Calculated properties

RPBE predicts that W lattice-matched in-plane to an Pd(100) substrate (remark: the same calculation in r2SCAN+rVV10 missed its lab check on wetting; the program warned about an electronic state; the slab's magnetism may be an artefact) has an energy per atom to add monolayer 1 from the unstrained bulk metal (negative if it wets) of 1.22 eV, an energy per atom to add monolayer 2 from the unstrained bulk metal of 0.01 eV, an energy per atom to add monolayer 3 from the unstrained bulk metal of 0.49 eV, a change in surface energy from the first monolayer, against the bulk metal of 2.47 J/m², a binding energy per atom of the first monolayer against free atoms (positive if bound) of 6.44 eV and an energy per atom to bury the first monolayer under the substrate's top layer of -1.54 eV.
rev-vdW-DF2 gives Cu lattice-matched in-plane to an Fe(100) substrate (remark: the same calculation in r2SCAN+rVV10 missed its lab check on wetting) an energy per atom to add monolayer 1 from the unstrained bulk metal (negative if it wets) of -0.20 eV, an energy per atom to add monolayer 2 from the unstrained bulk metal of 0.04 eV, an energy per atom to add monolayer 3 from the unstrained bulk metal of 0.02 eV, a change in surface energy from the first monolayer, against the bulk metal of -0.41 J/m² and a binding energy per atom of the first monolayer against free atoms (positive if bound) of 3.80 eV.
RPBE gives Au lattice-matched in-plane to an Al(110) substrate (remark: the same calculation in r2SCAN+rVV10 missed its lab check on wetting) an energy per atom to add monolayer 1 from the unstrained bulk metal (negative if it wets) of -0.84 eV, an energy per atom to add monolayer 2 from the unstrained bulk metal of 0.13 eV, an energy per atom to add monolayer 3 from the unstrained bulk metal of 0.02 eV, a change in surface energy from the first monolayer, against the bulk metal of -1.15 J/m², a binding energy per atom of the first monolayer against free atoms (positive if bound) of 3.30 eV and an energy per atom to bury the first monolayer under the substrate's top layer of 0.29 eV.
RPBE gives Zn lattice-matched in-plane to an Ir(100) substrate (remark: the same calculation in r2SCAN+rVV10 missed its lab check on wetting) an energy per atom to add monolayer 1 from the unstrained bulk metal (negative if it wets) of -0.99 eV, an energy per atom to add monolayer 2 from the unstrained bulk metal of 0.01 eV, an energy per atom to add monolayer 3 from the unstrained bulk metal of 0.01 eV, a change in surface energy from the first monolayer, against the bulk metal of -2.09 J/m², a binding energy per atom of the first monolayer against free atoms (positive if bound) of 1.73 eV and an energy per atom to bury the first monolayer under the substrate's top layer of 0.96 eV.
RPBE gives pseudomorphic Rh on Ni(100) (remark: the same calculation in r2SCAN+rVV10 missed its lab check on wetting; the program warned about an electronic state) an energy per atom to add monolayer 1 from the unstrained bulk metal (negative if it wets) of 0.20 eV, an energy per atom to add monolayer 2 from the unstrained bulk metal of 0.36 eV, a change in surface energy from the first monolayer, against the bulk metal of 0.50 J/m², a binding energy per atom of the first monolayer against free atoms (positive if bound) of 4.79 eV and an energy per atom to bury the first monolayer under the substrate's top layer of 0.09 eV.
RPBE gives pseudomorphic Pd on Au(100) (remark: the same calculation in r2SCAN+rVV10 missed its lab check on wetting; this method wrongly makes the bulk metal magnetic) an energy per atom to add monolayer 1 from the unstrained bulk metal (negative if it wets) of 0.24 eV, an energy per atom to add monolayer 2 from the unstrained bulk metal of 0.05 eV, an energy per atom to add monolayer 3 from the unstrained bulk metal of 0.02 eV and a change in surface energy from the first monolayer, against the bulk metal of 0.43 J/m².
rev-vdW-DF2 gives coherently strained W on TiN(111) with a full O monolayer where the next N layer would sit (remark: the same calculation in r2SCAN+rVV10 missed its lab check on wetting; an idealized termination) an energy per atom to add monolayer 1 from the unstrained bulk metal (negative if it wets) of 2.39 eV, an energy per atom to add monolayer 2 from the unstrained bulk metal of -0.01 eV, an energy per atom to add monolayer 3 from the unstrained bulk metal of 0.64 eV, a change in surface energy from the first monolayer, against the bulk metal of 4.96 J/m² and a binding energy per atom of the first monolayer against free atoms (positive if bound) of 6.34 eV.
RPBE predicts that a pseudomorphic Hf film on the bare ZrN(100) surface (remark: the same calculation in r2SCAN+rVV10 missed its lab check on wetting) has an energy per atom to add monolayer 1 from the unstrained bulk metal (negative if it wets) of 0.40 eV, an energy per atom to add monolayer 2 from the unstrained bulk metal of -0.19 eV, an energy per atom to add monolayer 3 from the unstrained bulk metal of 0.11 eV, a change in surface energy from the first monolayer, against the bulk metal of 0.62 J/m² and a binding energy per atom of the first monolayer against free atoms (positive if bound) of 5.49 eV.
RPBE predicts that Pd lattice-matched in-plane to an Rh(111) substrate (remark: the same calculation in r2SCAN+rVV10 missed its lab check on wetting; this method wrongly makes the bulk metal magnetic) has an energy per atom to add monolayer 1 from the unstrained bulk metal (negative if it wets) of -0.24 eV, an energy per atom to add monolayer 2 from the unstrained bulk metal of 0.02 eV, an energy per atom to add monolayer 3 from the unstrained bulk metal of 0.04 eV and a change in surface energy from the first monolayer, against the bulk metal of -0.60 J/m².
rev-vdW-DF2 predicts that pseudomorphic Fe on Au(111) (remark: the same calculation in r2SCAN+rVV10 missed its lab check on wetting) has an energy per atom to add monolayer 1 from the unstrained bulk metal (negative if it wets) of 1.17 eV, an energy per atom to add monolayer 2 from the unstrained bulk metal of 0.04 eV, an energy per atom to add monolayer 3 from the unstrained bulk metal of 0.54 eV, a change in surface energy from the first monolayer, against the bulk metal of 2.52 J/m², a binding energy per atom of the first monolayer against free atoms (positive if bound) of 3.87 eV and an energy per atom to bury the first monolayer under the substrate's top layer of -0.69 eV.
GGA-PBEsol gives Zr lattice-matched in-plane to an Ta(100) substrate (remark: the same calculation in r2SCAN+rVV10 missed its lab check on wetting) an energy per atom to add monolayer 1 from the unstrained bulk metal (negative if it wets) of -0.81 eV, an energy per atom to add monolayer 2 from the unstrained bulk metal of 0.28 eV, an energy per atom to add monolayer 3 from the unstrained bulk metal of 0.00 eV, a change in surface energy from the first monolayer, against the bulk metal of -1.21 J/m², a binding energy per atom of the first monolayer against free atoms (positive if bound) of 7.60 eV and an energy per atom to bury the first monolayer under the substrate's top layer of 1.43 eV.
rev-vdW-DF2 gives pseudomorphic Nb on bare ZrN(100) (remark: the same calculation in r2SCAN+rVV10 missed its lab check on wetting) an energy per atom to add monolayer 1 from the unstrained bulk metal (negative if it wets) of 1.11 eV, an energy per atom to add monolayer 2 from the unstrained bulk metal of -0.23 eV, an energy per atom to add monolayer 3 from the unstrained bulk metal of -0.29 eV and a change in surface energy from the first monolayer, against the bulk metal of 1.70 J/m².